First-principles data

According to DFT (r2SCAN), Nb4Al (Fmmm) has a magnetic moment of 0.00 μ_B/atom.
According to DFT (r2SCAN), TiCoSb (Pnma, orthorhombic) has a bulk modulus of 124 GPa.